Simulation summary

| formula | space group | case | method | remark | density of states within about 0.4 eV of the Fermi level [states/eV per atom] | spin polarisation near the Fermi level [%] | net spin moment of the cell [μB] | largest spin moment on one atom [μB] |
|---|---|---|---|---|---|---|---|---|
| tetragonal MgO₆RhSr₂ | I4/m, No. 87 | neutral strontium vacancy (VSr), supercell size: 30 atoms | r2SCAN meta-GGA | not the ground state | 0.363 | -45.59 | 11 | 1.333 |